optB88-vdW gives the (010) surface of La₃In₂Ga₂ in C2/m (film thickness 10.4 Å) a work function of 3.24 eV.